Simulation summary

- GaP, defect pair of substitutional Cd on the Ga site and a vacant Ga site, minimum-energy configuration at every charge state: DD-r2SCAN (remark: the pair may not be bound; not checked against measurements) lowest principal value of the elastic dipole (positive if it expands the crystal) (charge -3, Fermi level at the valence band top) -8.8 eV, middle principal value of the elastic dipole (positive if it expands the crystal) (charge -3, Fermi level at the valence band top) 1.6 eV, highest principal value of the elastic dipole (positive if it expands the crystal) (charge -3, Fermi level at the valence band top) 1.8 eV
- GaN, defect pair of substitutional Cd on the Ga site and substitutional Mg on the Ga site, minimum-energy configuration at every charge state: r²SCAN (remark: the pair may not be bound; not checked against measurements) lowest principal value of the elastic dipole (positive if it expands the crystal) (charge -2, Fermi level at the valence band top) 13.3 eV, middle principal value of the elastic dipole (positive if it expands the crystal) (charge -2, Fermi level at the valence band top) 13.6 eV, highest principal value of the elastic dipole (positive if it expands the crystal) (charge -2, Fermi level at the valence band top) 17.0 eV